DFT results

r2SCAN+rVV10 run on Lu2EuTe4 [P2/m, monoclinic] finished: Fermi-level density of states = 0.12 per eV per atom
DFT (r2SCAN) run on GaInCu6 [Pmm2, orthorhombic] (remark: metallic, and in good metals electrons carry most of the heat) finished: ratio of bulk to shear moduli (K/G) = 3.56, compressional wave velocity = 4.55 km s⁻¹, transverse speed of sound = 2.06 km s⁻¹, average acoustic velocity = 2.32 km s⁻¹, ΘD = 294 K, κph,min = 0.87 W m-1 K-1
DFT (r2SCAN) run on SnNbRu2 [I4/mmm, tetragonal] finished: minimum ruthenium–niobium bond distance d_min = 2.76 Å, minimum ruthenium–tin bond distance d_min = 2.76 Å
r2SCAN+U+rVV10 run on Mn2HgRb3Cl9 [P-3m1, trigonal] finished: average Rb Bader charge = 0.89 e, average Hg Bader charge = 0.97 e, average Mn Bader charge = 1.47 e, average Cl Bader charge = -0.73 e
DFT (r2SCAN) run on Ga2FeTa3Zr3 [P-62m, hexagonal] finished: total DOS at the Fermi energy calculated with SOC = 0.74 per eV per atom
DFT (r2SCAN) run on RhCaSbO6 [P-31c, trigonal] finished: elastic stiffness C11 = 233 GPa, elastic stiffness C12 = 132 GPa, elastic stiffness C13 = 67.6 GPa, elastic stiffness C33 = 109 GPa, elastic stiffness C44 = 44.1 GPa, elastic stiffness C15 = 20.7 GPa
DFT (r2SCAN) run on In3Cu7Y2 [P2/m, monoclinic] finished: imaginary dielectric function ε2 (interband only) at 0.5 eV = 95, imaginary dielectric function ε2 (interband only) at 0.75 eV = 57, imaginary dielectric function ε2 (interband only) at 1 eV = 25, imaginary dielectric function ε2 (interband only) at 1.25 eV = 18, imaginary dielectric function ε2 (interband only) at 1.5 eV = 12, imaginary dielectric function ε2 (interband only) at 2 eV = 8.8
DFT (r2SCAN) run on HgNb2O6 [C2/m] finished: minimum niobium–oxygen bond distance d_min = 1.77 Å, minimum mercury–oxygen bond distance d_min = 2.14 Å
DFT (r2SCAN) run on Ir5RuNb2 [Pbam, orthorhombic] finished: L* (CIELAB colour) = 83, a* = 0.00, b* (CIELAB color) = -3, chroma (C*ab) = 3
DFT (r2SCAN) run on GaWRh2 [P4/mmm, tetragonal] finished: PDOS(EF) of rhodium 4d orbitals per eV per atom of Rh = 0.31, PDOS(EF) of tungsten 5d orbitals per eV per atom of W = 0.57, PDOS(EF) of gallium 4s orbitals per eV per atom of Ga = 0.013, PDOS(EF) of gallium 4p orbitals per eV per atom of Ga = 0.076
DFT (r2SCAN) run on Zn2Au2Li [C2/m, monoclinic] finished: real permittivity ε′ at 633 nm = -16, absorptive part ε2 of the complex permittivity for 633 nm light = 14
r2SCAN+rVV10 run on C6H6BrNO2 [P2_1/c, monoclinic] finished: splitting of the top two valence bands = 0.00 eV